According to HSE06 ΔSCF on r2SCAN+rVV10 geometries, a surface O atom (bonded to 2 H; donating an H bond to Cl, donating an H bond to O; 0.4 Å below the adsorbate-free surface's top heavy atom) beside reacted HCl (split into Cl (on Ge) and H2O (with OH from the slab, with no bond to the surface)) on dimerized Ge(100) (2×1) fully covered by OH/H pairs, one per dimer, with the OH groups in line along one side of the row (at a coverage of 0.78/nm²) (remark: other products may be lower) has a BE(O 1s) relative to E_vac of the surface prior to adsorption (single-line experimental calibration) of 536.80 eV.

At the DFT (r2SCAN) level, Be migration by the interstitial mechanism in zinc-blende InP (F-43m) (path: the lowest for long-range travel, charge +2) (remark: a rival form or path lies close; this method missed its lab check) shows a migration barrier at a hydrostatic volumetric strain of -1.5% of 1.046 eV, a migration barrier at a hydrostatic volumetric strain of +1.5% of 1.068 eV, a migration energy at -2% biaxial strain in the (001) plane for the most favorable orientation of 1.023 eV, a migration energy at +2% biaxial strain in the (001) plane for the most favorable orientation of 1.055 eV, a migration energy at -1% strain under uniaxial stress along [110], most favorable orientation of 1.038 eV and a migration energy at +1% strain under uniaxial stress along [110], most favorable orientation of 1.048 eV.